Computed values

* Ti8RhAl15O40 in Cm: r²SCAN shear modulus 97 GPa, Young's modulus 251 GPa